| compound | symmetry | method | magnetic moment [μ_B/atom] |
|---|---|---|---|
| sulfur hexachloride | I-4, #82 | r2SCAN+D4 | 0.0 |
| BrClV | P6<sub>3</sub>mc, #186 | r2SCAN+rVV10 | 0.0 |
| AuGaGd | Imm2, #44 | DFT (r2SCAN) | 0.0 |
| rocksaline MgN<sub>2</sub>W | - | DFT (PBE) | 0.0 |
| Cu<sub>2</sub>InTi<sub>2</sub> | P4/mbm, #127 | DFT (r2SCAN) | 0.0 |
| F<sub>2</sub>Na | C2/m, #12 | r2SCAN+rVV10 | 0.0 |
| IrNa<sub>3</sub>O<sub>5</sub>Sn | C2/m, #12 | DFT (r2SCAN) | 0.0 |
| Mo<sub>4</sub>Sn<sub>4</sub>Ta | I4/m, #87 | DFT (r2SCAN) | 0.0 |